Calculated properties

With r2SCAN+U shifted to the HSE06 gap, we obtain for Mg3Ti4P6O24 (space group P-1) a refractive index at long wavelengths of 1.74, an electronic permittivity of 3.01, a refractive index at 589 nm of 1.77, a birefringence at long wavelengths of 0.057, a birefringence at 589 nm of 0.076 and a Abbe number of 23.

With r2SCAN shifted to the HSE06 gap, we obtain for TiFeTlS3 (space group P-1) a refractive index at long wavelengths of 3.32, an electronic permittivity of 11.0, a refractive index at 589 nm of 3.26, a birefringence at long wavelengths of 0.856, a birefringence at 589 nm of 0.386 and an onset of direct absorption at 1 per μm of 1.13 eV.

With r2SCAN + SOC, we obtain for Ac3CeRb3O8 (space group R-3m) a valence spin splitting of 0.00 meV, a valence spin splitting coefficient α of 0.00 eV Å, a conduction spin splitting of 0.00 meV and a conduction spin splitting coefficient α of 0.00 eV Å.

Calculations on C5H8BrCuF2NO2 (space group P2_1/m) with r2SCAN+rVV10 yield a distance to the next valence band of its spin of 0.00 eV.

With DFT (r2SCAN), we obtain for InBiEu2O7 (space group Imma) an electron mass (along b) of 7.5 m_e, an electron mass (along c) of 8.0 m_e and an electron mass (along a) of 9.0 m_e.

With DFT (r2SCAN), we obtain for ScAsS (space group P4/nmm) a wavelength (dip in reflectance) of 410 nm and a reflectance (dip in reflectance) of 40 %.

Calculations on ZnKAsCl6 (space group P312) with r2SCAN+rVV10 yield an energy above hull of 65 meV/atom, a cohesive energy of 2.84 eV/atom and a density of 2.70 g/cm³.

With DFT (r2SCAN), we obtain for Rh4Cu3BaO12 (space group Im-3) a site moments (Rh) of 0.12 μB and a site moments (O) of 0.04 μB.

Calculations on Cd3Gd2Ba4S10 (space group Cmc2_1) with r2SCAN+rVV10 yield a hole mass (along b) of 0.61 m_e, a hole mass (along a) of 2.3 m_e and a hole mass (along c) of 29 m_e.

Calculations on La5Si2Sb (space group I4/mcm) with DFT (r2SCAN) yield a bulk modulus of 52 GPa.

Calculations on ErPd2Ge (space group Pnma) with DFT (r2SCAN) yield a volume of 18 Å³/atom.

Calculations on C7H3AgN2O6 (space group P21/c) with r2SCAN+rVV10 yield an electrons per atom (filled shells, N 2p) of 1.8, a band centre from the valence band top (filled shells, N 2p) of -8.69 eV, an electrons per atom (filled shells, H 1s) of 0.6 and a band centre from the valence band top (filled shells, H 1s) of -6.68 eV.

Calculations on Zn4AuY (space group P-6m2) with DFT (r2SCAN) yield an energy of formation of -0.4 eV/atom.

With DFT (r2SCAN), we obtain for Sr4Zr4O11 (space group P1) a mean Bader charge (Sr) of 1.57 e, a mean Bader charge (Zr) of 2.34 e and a mean Bader charge (O) of -1.42 e.

Calculations on Sc2Ra3S6 (space group I4/mmm) with r2SCAN+rVV10 yield a calculated least direct gap with spin-orbit coupling of 1.33 eV.

With DFT (r2SCAN), we obtain for Ni4Ca2Ge3P (space group P-4m2) a mean Bader charge (Ca) of 1.40 e, a mean Bader charge (Ni) of -0.32 e, a mean Bader charge (Ge) of -0.28 e and a mean Bader charge (P) of -0.66 e.

Calculations on PtPd4Y5 (space group P4/mmm) with DFT (r2SCAN) yield a volume of 21 Å³/atom.

Calculations on CrMoZr (space group Imma) with DFT (r2SCAN) yield a states at the Fermi level of 0.55 per eV per atom.

With DFT (r2SCAN), we obtain for Ni5Te (space group C2/m) an energy of formation of 0.1 eV/atom.

With r2SCAN+U, we obtain for CoK2F4 (space group C2/m) a bulk modulus of 53 GPa.

Calculations on quaternary Heusler CoFeMnGe with DFT (r2SCAN) yield an interband ε2 (3 eV) of 15 and an interband ε2 (5 eV) of 9.1.

Calculations on ZnAu5Mg6 (space group Immm) with DFT (r2SCAN) yield a plasma frequency of 7.85 eV, a rms Fermi velocity of 12.4 ×10⁵ m/s, a resistivity times mean free path of 10.2 ×10⁻¹⁶ Ω m², a lowest plasma frequency of 7.52 eV, a highest plasma frequency of 8.04 eV and a resistivity times mean free path along best axis of 9.55 ×10⁻¹⁶ Ω m².

Calculations on MgPo (space group F-43m) with r2SCAN+rVV10 yield a nearest neighbours (Mg–Po) of 2.87 Å.

Calculations on BeBa2H6 (space group P-3m1) with r2SCAN shifted to the HSE06 gap yield an onset of direct absorption at 1 per μm of 3.55 eV, a calculated onset above band gap of 0.53 eV, an onset of direct absorption at 10 per μm of 3.93 eV, a direct absorption at 589 nm of 0.00 per μm and an efficiency of an ideal solar cell 0.5 μm thick by direct absorption of 0.9 %.

Calculations on CsTi3Bi5 (space group P6/mmm) with r2SCAN+rVV10 yield an energy of formation of -0.4 eV/atom.

With DFT (r2SCAN), we obtain for InCo2Sm6 (space group Immm) an electrons per atom (filled shells, In 5p) of 2.4 and a band centre from the Fermi level (filled shells, In 5p) of -1.56 eV.

Calculations on AlAuMgCa (space group C2/m) with DFT (r2SCAN) yield a wavelength (dip in reflectance) of 580 nm and a reflectance (dip in reflectance) of 56 %.

Calculations on PdIrNi2Si2 (space group P4mm) with DFT (r2SCAN) yield a mean Bader basin volume (Ni) of 10.6 Å³, a mean Bader basin volume (Ir) of 18.4 Å³, a mean Bader basin volume (Pd) of 15.4 Å³ and a mean Bader basin volume (Si) of 9.5 Å³.

With r2SCAN+U, we obtain for VSn2Ba3O9 (space group C2/m) a field gradient Vzz (Sn) of 2.91 ×10²¹ V/m², a field gradient's asymmetry (Sn) of 0.02, a field gradient Vzz (V) of 4.90 ×10²¹ V/m², a field gradient's asymmetry (V) of 0.03, a quadrupole coupling size (V) of 6.16 MHz and a highest NQR line (V) of 1.32 MHz.

Calculations on ilmenite NbNaO3 with r2SCAN shifted to the HSE06 gap yield an onset of direct absorption at 1 per μm of 5.70 eV, a calculated onset above band gap of 0.04 eV, an onset of direct absorption at 10 per μm of 5.94 eV, a direct absorption at 589 nm of 0.00 per μm and an efficiency of an ideal solar cell 0.5 μm thick by direct absorption of 0.0 %.

With DFT (r2SCAN), we obtain for TiNi3Al2 (space group P4/mmm) a plasma frequency of 5.31 eV, a rms Fermi velocity of 4.63 ×10⁵ m/s, a resistivity times mean free path of 8.55 ×10⁻¹⁶ Ω m², a lowest plasma frequency of 4.33 eV, a highest plasma frequency of 5.73 eV and a resistivity times mean free path along best axis of 7.06 ×10⁻¹⁶ Ω m².

With DFT (r2SCAN), we obtain for DyRhIn (space group P-62m) a unscreened plasma energy of free electrons of 3.45 eV, a least unscreened plasma energy over polarisations of 2.94 eV, a lowest plasmon of 13.20 eV, a sunlight absorbed by an opaque piece of 40 %, a daylight through a 10 nm film of 28 % and a width of hyperbolic range of 0.00 eV.